According to HSE06, the neutral point defect W$_{\mathrm{Nb}}$ in NbW$_2$Mo$_5$ (I4/mmm) (supercell of 32 atoms) has a density of states within about 0.4 eV of the Fermi level of 0.385 states/eV per atom.
According to PBEsol+D3, a 2D sheet of AsSeCl (C2/m) (N = 2 layers) has a hole mass (harmonic mean over directions) of 0.585 m_e.
According to r2SCAN+SOC, the (1 1 0) surface plane of Pd$_8$ZnIn$_2$ (C2/m) (film thickness 3.9 Å) has a calculated band gap of 0.0 eV.
At the MACE-MPA-0 (machine-learned potential) level, ordered ZnSi$_{0.25}$Ge$_{0.75}$O$_3$ (R3) shows a transverse speed of sound in a polycrystal of 4.085 km/s and an elastic Debye temperature of 636.5 K.
At the r²SCAN level, the neutral point defect V$_{\mathrm{Zn}}$ (site 1 of 6) in Zn$_6$SSe$_2$Te$_3$ (P3m1) (supercell of 36 atoms) shows a calculated widest gap near the Fermi level of 0.822 eV and a calculated gap between filled and empty levels of 0.000 eV.
According to r²SCAN, C substituting for Ge in HfTi9Ge6 (P312) (1 in 12) has a lattice constant a of 7.502 Å, a lattice constant c of 5.236 Å, a mean distance from the doped site to its 11 nearest neighbours of 2.681 Å and a change in volume per atom of -2.390 %.
According to HSE06, the point defect As$_{\mathrm{Si}}$ (next to 3 Ge and 1 Si) in Sn$_3$Ge$_2$Si$_2$ (P1) (sublattice concentration 1/8) has a calculated gap between filled and empty levels of 0.000 eV.
At the r²SCAN level, the (0 0 1) surface plane of B1 uranium antimonide (film thickness 12.2 Å) (remark: doubtful: the run may have ended in a false, metastable or unconverged electronic or spin state) shows a net magnetic moment of 1.5 μB per atom.